{"compound": "SiF₂ on Mo(110)", "method": "rev-vdW-DF2", "shortest Si–Mo bond length between adsorbate and surface [Å]": 2.45, "shortest F–Mo bond length between adsorbate and surface [Å]": 2.44, "longest F-Si bond length in the adsorbate [Å]": 1.69}
{"compound": "SiH₃SiH₂_ad on the Si termination of tetragonal MoSi₂(112) already bearing Mo adatoms at an areal density of 19.4 nm⁻²", "system": "supercell area of 1.24 nm²", "method": "rev-vdW-DF2", "remark": "a pose with a barely broken bond is lower; an adsorbed state may be short-lived", "shortest Si–Mo bond length between adsorbate and surface [Å]": 2.51, "shortest H–Mo bond length between adsorbate and surface [Å]": 1.79, "longest Si-H bond length in the adsorbate [Å]": 1.83, "Si–Si bond distance in the adsorbate [Å]": 2.42}